| Formula | Symmetry | Case | Theory | Result | measured |
|---|---|---|---|---|---|
| monoclinic Sn2Ge4SeTe5 | Pm, No. 6 | neutral tellurium on the germanium site (next to 1 Se and 5 Te), 48-atom supercell | HSE06 | theoretical E_LUMO − E_HOMO 0.000 eV | - |
| monoclinic FePd2Ni | P2/m, No. 10 | neutral nickel on the palladium site (next to 4 Fe, 2 Ni and 6 Pd), 32-atom simulation cell, with respect to the elemental phases | SevenNet-l3i5 (machine-learned potential) | formation energy 0.00 eV | - |
| tetragonal GeSi4 (001) surface | I41/amd, No. 141 | 13.7 Å thick hydrogen-passivated film | LAK | IP 5.08 eV | - |
| Ag9Al2Sn | P4/mmm | neutral Ag vacancy (site 3 of 4), 24-atom cell | r²SCAN+SOC | electronic density of states near the Fermi level (within about 0.4 eV) 0.312 states/eV per atom | - |
| rhombohedral SrAuAg2 | R3m, No. 160 | - | LDA | bulk modulus B0 63 GPa | - |
| monoclinic Ag2AuGaF6 | C2/m, No. 12 | - | r²SCAN | cell volume per atom 14.0 Å³/atom | - |
| orthorhombic TeO2 | P212121, No. 19 | - | PBEsol+SOC | theoretical largest energy gap near the Fermi level 2.890 eV; theoretical E_LUMO − E_HOMO 2.890 eV | TeO2 (amorphous): optical gap = 3.44 eV |
| hexagonal Y3PtIn5 (10-10) surface | P-62m, No. 189 | 6.4 Å thick film | r²SCAN+SOC | E_vac − EF 3.74 eV | - |